r2SCAN+rVV10 gives Nb_5/GaAs(110) (clean surface) (putative global minimum, unreacted with the surface) (remark: this method missed its lab check; an atom lies within the surface; a much lower form counts as reacted only by a slightly stretched bond; a larger cell may hold a lower, longer shape; rests on an intact structure that is metastable against reacting with the surface) an E_(N−1) + E1 − EN (adsorbed clusters and isolated adatom) of 2.06 eV.